Task: estimate the r²SCAN result for EuHfO3 (Imma).
Answer: m_e* 0.51 m₀

Task: estimate the HSE06 result for BaSr2SnS4 (Imma).
Answer: calculated smallest direct band-gap energy E_g,dir 2.72 eV, calculated electronic band gap E_g with SOC included 2.69 eV and calculated direct gap E_g,dir with spin-orbit coupling included 2.69 eV